Calculated properties

orthorhombic Ga3BNAs3 (No. 38); PET-MAD-S 1.6 (machine-learned potential) (remark: without LO-TO splitting); maximum zone-center phonon frequency (no LO-TO splitting) 656 cm^-1
monoclinic Rb3AlGa2O6 (No. 12); MACE-MPA-0 (machine-learned potential) (remark: without LO-TO splitting); maximum zone-center phonon frequency (no LO-TO splitting) 504 cm^-1
tetragonal WRu4Al3 (No. 139), under uniaxial strain of -2.25% in the [100] direction; MACE-MPA-0 (machine-learned potential) (remark: without LO-TO splitting); maximum zone-center phonon frequency (no LO-TO splitting) 340 cm^-1
orthorhombic LiSb3O4Cl2 (No. 38), +3% isotropic strain within the (100) plane; DFT-r2SCAN (remark: without LO-TO splitting); maximum zone-center phonon frequency (no LO-TO splitting) 573 cm^-1